Computed values

1. HgZn2SbI3 (Pmm2): r²SCAN+rVV10 m*e along the lightest axis 0.14 m0, heaviest principal electron mass 0.31 m0, DOS effective mass of electrons mde 0.21 m0, energy of the next band above the CBM at the same k-point, relative to the CBM 1.22 eV, minimum energy separation to the next conduction band for states near the CBM 1.04 eV, magnitude of the exchange splitting of the conduction band edge 0.00 eV
2. KNbS2 (P63/mmc): r²SCAN+rVV10 m*e along the lightest axis 0.59 m0, heaviest principal electron mass 1.26 m0, energy of the next band above the CBM at the same k-point, relative to the CBM 0.53 eV, minimum energy separation to the next conduction band for states near the CBM 0.00 eV, magnitude of the exchange splitting of the conduction band edge 0.00 eV, minimum eigenvalue of the hole effective-mass tensor 0.40 m0
3. AlAsSeZn (R3m): r²SCAN+rVV10 m*e along the lightest axis 0.14 m0, heaviest principal electron mass 0.16 m0, energy of the next band above the CBM at the same k-point, relative to the CBM 1.00 eV, minimum energy separation to the next conduction band for states near the CBM 0.93 eV, magnitude of the exchange splitting of the conduction band edge 0.00 eV, minimum eigenvalue of the hole effective-mass tensor 0.39 m0
4. BrSW (F-43m): r²SCAN+rVV10 m*e along the lightest axis 0.82 m0, heaviest principal electron mass 0.82 m0, energy of the next band above the CBM at the same k-point, relative to the CBM 0.90 eV, minimum energy separation to the next conduction band for states near the CBM 0.79 eV, magnitude of the exchange splitting of the conduction band edge 0.00 eV, minimum eigenvalue of the hole effective-mass tensor 7.83 m0
5. CaIn2SnN4 (I-42m): DFT-r2SCAN m*e along the lightest axis 0.14 m0, heaviest principal electron mass 0.15 m0, DOS effective mass of electrons mde 0.13 m0, energy of the next band above the CBM at the same k-point, relative to the CBM 2.66 eV, minimum energy separation to the next conduction band for states near the CBM 2.58 eV, magnitude of the exchange splitting of the conduction band edge 0.00 eV
6. ScSnSe3 (P-31m): r²SCAN+rVV10 m*e along the lightest axis 0.75 m0, heaviest principal electron mass 0.87 m0, energy of the next band above the CBM at the same k-point, relative to the CBM 1.25 eV, minimum energy separation to the next conduction band for states near the CBM 1.10 eV, magnitude of the exchange splitting of the conduction band edge 0.00 eV, minimum eigenvalue of the hole effective-mass tensor 0.98 m0
7. GeMoN4 (R3m): DFT-r2SCAN m*e along the lightest axis 0.61 m0, heaviest principal electron mass 19.6 m0, energy of the next band above the CBM at the same k-point, relative to the CBM 1.78 eV, minimum energy separation to the next conduction band for states near the CBM 1.64 eV, magnitude of the exchange splitting of the conduction band edge 0.00 eV, minimum eigenvalue of the hole effective-mass tensor 0.40 m0
8. GeS3Sc (P-31m): r²SCAN+rVV10 m*e along the lightest axis 0.84 m0, heaviest principal electron mass 4.43 m0, energy of the next band above the CBM at the same k-point, relative to the CBM 0.97 eV, minimum energy separation to the next conduction band for states near the CBM 0.82 eV, magnitude of the exchange splitting of the conduction band edge 0.00 eV, minimum eigenvalue of the hole effective-mass tensor 1.18 m0
9. S2Sb2Se (Pnma): r²SCAN+rVV10 m*e along the lightest axis 0.17 m0, heaviest principal electron mass 6.63 m0, energy of the next band above the CBM at the same k-point, relative to the CBM 0.06 eV, minimum energy separation to the next conduction band for states near the CBM 0.00 eV, magnitude of the exchange splitting of the conduction band edge 0.00 eV, minimum eigenvalue of the hole effective-mass tensor 0.64 m0
10. PbSe2Sr (R-3m): r²SCAN+rVV10 m*e along the lightest axis 0.20 m0, heaviest principal electron mass 0.76 m0, DOS effective mass of electrons mde 0.29 m0, energy of the next band above the CBM at the same k-point, relative to the CBM 1.30 eV, minimum energy separation to the next conduction band for states near the CBM 1.22 eV, magnitude of the exchange splitting of the conduction band edge 0.00 eV
11. CsKS (F-43m): r²SCAN+rVV10 m*e along the lightest axis 0.35 m0, heaviest principal electron mass 0.35 m0, DOS effective mass of electrons mde 0.35 m0, energy of the next band above the CBM at the same k-point, relative to the CBM 1.29 eV, minimum energy separation to the next conduction band for states near the CBM 1.20 eV, magnitude of the exchange splitting of the conduction band edge 0.00 eV
12. As3GeSi2 (Cmc21): r²SCAN+rVV10 m*e along the lightest axis 0.32 m0, heaviest principal electron mass 0.34 m0, energy of the next band above the CBM at the same k-point, relative to the CBM 0.20 eV, minimum energy separation to the next conduction band for states near the CBM 0.00 eV, magnitude of the exchange splitting of the conduction band edge 0.00 eV, minimum eigenvalue of the hole effective-mass tensor 0.12 m0
13. Cs2Pd3PtSe6 (R-3m): r²SCAN+rVV10 m*e along the lightest axis 0.49 m0, heaviest principal electron mass 1.57 m0, energy of the next band above the CBM at the same k-point, relative to the CBM 0.02 eV, minimum energy separation to the next conduction band for states near the CBM 0.00 eV, magnitude of the exchange splitting of the conduction band edge 0.00 eV, minimum eigenvalue of the hole effective-mass tensor 1.79 m0
14. HNZr (F-43m): DFT-r2SCAN m*e along the lightest axis 0.56 m0, heaviest principal electron mass 0.56 m0, energy of the next band above the CBM at the same k-point, relative to the CBM 1.53 eV, minimum energy separation to the next conduction band for states near the CBM 1.27 eV, magnitude of the exchange splitting of the conduction band edge 0.00 eV, minimum eigenvalue of the hole effective-mass tensor 0.93 m0
15. PtSe6Zr2 (P-31m): r²SCAN+rVV10 m*e along the lightest axis 0.79 m0, heaviest principal electron mass 3.60 m0, energy of the next band above the CBM at the same k-point, relative to the CBM 0.00 eV, minimum energy separation to the next conduction band for states near the CBM 0.00 eV, magnitude of the exchange splitting of the conduction band edge 0.00 eV, minimum eigenvalue of the hole effective-mass tensor 0.48 m0